Simulation summary

At the r2SCAN + one-dimensional multiphonon theory with HSE06 coupling level, interstitial F next to interstitial H in InGaZnO4 (P2/m) (with its cations ordered, net spin 1 μB at charge +1 and 0 μB at charge 0) (remark: the same atoms are lower as another defect; one charge would lose its carrier to a band; the carrier changes its orbital on the way; from an extrapolated curve; other routes probably dominate; such values missed their lab check badly, and real capture can be far faster) shows a direct multiphonon hole capture cross-section at room temperature, charge state 0 of 4.6e-22 cm².